{"formula": "Zn3TeO6", "sg": "No. 146", "xc": "r2SCAN", "bulk modulus [GPa]": 170}
{"formula": "CsFe12Si16O48", "sg": "No. 3", "xc": "r²SCAN+U+rVV10", "bulk modulus [GPa]": 57}
{"formula": "Sc2ZrSiP2S12", "sg": "No. 2", "xc": "r²SCAN+rVV10", "bulk modulus [GPa]": 24}
{"formula": "YMgCu4", "sg": "No. 216", "xc": "r2SCAN", "bulk modulus [GPa]": 103}
{"formula": "KLi2(OH)3", "sg": "No. 11", "xc": "r²SCAN+rVV10", "bulk modulus [GPa]": 39}
{"formula": "PaNi2Al3", "sg": "P6/mmm", "xc": "r2SCAN", "bulk modulus [GPa]": 146}
{"formula": "Y11Sb5O28", "sg": "No. 6", "xc": "r2SCAN", "bulk modulus [GPa]": 150}
{"formula": "CsAlTe2", "sg": "C2/c", "xc": "r²SCAN+rVV10", "bulk modulus [GPa]": 14}
{"formula": "Ta2ReOs", "sg": "No. 225", "xc": "r2SCAN", "bulk modulus [GPa]": 305}
{"formula": "CsCeCdSe3", "sg": "No. 63", "xc": "r²SCAN+rVV10", "bulk modulus [GPa]": 24}
{"formula": "Fe8N", "sg": "I4/mmm", "xc": "r2SCAN", "bulk modulus [GPa]": 195}
{"formula": "PbSn3Te4", "sg": "No. 221", "xc": "r²SCAN+rVV10", "bulk modulus [GPa]": 46}
{"formula": "Ti2MnGa5", "sg": "No. 123", "xc": "PBEsol", "bulk modulus [GPa]": 126}
{"formula": "VPd5Te2", "sg": "No. 139", "xc": "PBEsol", "bulk modulus [GPa]": 75}
{"formula": "Co2As2O7", "sg": "No. 162", "xc": "r²SCAN+U", "bulk modulus [GPa]": 111}
{"formula": "Li2Ca9Ni2Pd5N4", "sg": "Pmm2", "xc": "r2SCAN", "bulk modulus [GPa]": 68}